Simulation summary

## MgMnO₂ in No. 59
r2SCAN+U results
energy separation to the next valence band of the same spin: 0.00 eV

## CsF₆GaNi in No. 74
r2SCAN+U results
energy separation to the next valence band of the same spin: 0.09 eV

## Br₄CuKRb in No. 11
r2SCAN+rVV10 results
energy separation to the next valence band of the same spin: 0.00 eV

## Cl₆K₂MnNa in No. 87
r2SCAN+U+rVV10 results
energy separation to the next valence band of the same spin: 0.53 eV
energy separation between the spin-up and spin-down valence-band maxima: 0.61 eV

## La3Re2O10 in C2/m
r2SCAN results
energy separation to the next valence band of the same spin: 0.93 eV

## CeCd2MnO6 in P21/c
r2SCAN+U results
energy separation to the next valence band of the same spin: 0.08 eV

## Mg14MnFeO16 in Pmmm
r2SCAN+U results
energy separation to the next valence band of the same spin: 0.24 eV

## Li₂O₆PaRu in No. 148
r2SCAN results
energy separation to the next valence band of the same spin: 0.24 eV

## CrN in P63/mmc
r2SCAN results
energy separation to the next valence band of the same spin: 0.00 eV

## Ca₂Rb₃S₆U in No. 12
r2SCAN+rVV10 results
energy separation to the next valence band of the same spin: 0.64 eV
energy separation between the spin-up and spin-down valence-band maxima: 0.69 eV

## BiFeMgO₅ in No. 14
r2SCAN+U results
energy separation to the next valence band of the same spin: 0.00 eV

## CsCuMnSe₂ in No. 67
r2SCAN+rVV10 results
energy separation to the next valence band of the same spin: 0.00 eV